Task: estimate the HSE06-D3(BJ)//r2SCAN+rVV10 with a CCSD(T) cluster correction result for the etch step (*Ge)2(*GeI)GeI + H2O(g) + H2O(g) → (*Ge)2(*GeI)Ge(OH) + HI(g) + H2O(g) (H2O replacing I, with a second H2O as the proton's relay) on Ge(100)-(2×1), with one I on each dimer atom (1.28 nm² cell) (remark: not checked against measurements).
Answer: ΔE_co-ads of the two molecules prior to reaction (negative means binding) -0.52 eV, overall reaction energy, separated reactants to separated products 0.85 eV, reaction energy to the adsorbed products, referenced to the separated reactants, excluding desorption 0.26 eV and combined desorption energy of the two gas-phase products 0.59 eV

Task: estimate the HSE06-D3(BJ)//r2SCAN+rVV10 result for the etch step (*O)3SiF + HF(g) + NH3(g) → (*O)2SiF2 + *OH + NH3(g) (HF breaking the Si-O back bond, with NH3 as the proton's relay) on amorphous SiO2 with a free OH density of 1.4 nm⁻² (fourfold-coordinated Si, initially 1.58 Å from F and 1.62/1.64/1.66 Å from its O neighbors, 1.66 Å bond dissociates, 1.45 nm² simulation cell) (remark: not checked against measurements; one patch of a glass that a learned potential made; one site of one small amorphous model; the surface is metastable, as it has a lower form).
Answer: pre-reaction coadsorption energy of the two molecules (negative values indicate binding) -1.27 eV, energy of the separated products relative to the separated reactants for the best site found -1.93 eV and E(adsorbed products) − E(separated reactants) -2.46 eV